Q: What does RPBE//rev-vdW-DF2 give for H2O* on Ru(0001) bearing 3.1 pre-adsorbed N,N′-dimethylacetamidinate (Me-amd) ligands per nm² (1.59 nm² cell, Me-amd: N,N'-dimethylacetamidinate) (remark: the same calculation in rev-vdW-DF2 missed its lab check on clean surfaces; the clean surface's cell may differ in width)?
A: The change in adsorption energy relative to the clean surface (positive = weaker binding) is 0.24 eV.

Task: estimate the optB88-vdW//rev-vdW-DF2 result for BH3* on Rh(111) bearing 2.5 pre-adsorbed N,N′-dimethylacetamidinate (Me-amd) ligands per nm² (1.57 nm² cell, Me-amd: N,N'-dimethylacetamidinate) (remark: the same calculation in rev-vdW-DF2 missed its lab check on clean surfaces; the clean surface's cell may differ in width).
Answer: change in adsorption energy relative to the clean surface (positive = weaker binding) -0.02 eV

Task: estimate the rev-vdW-DF2 result for COOH adsorbed on Mo(110) precovered with 2.9 (CH3)3CN per nm² (1.75 nm² cell) (remark: this method missed its lab check on clean surfaces; the clean surface's cell may differ in width).
Answer: change in adsorption energy relative to the clean surface (positive = weaker binding) 0.17 eV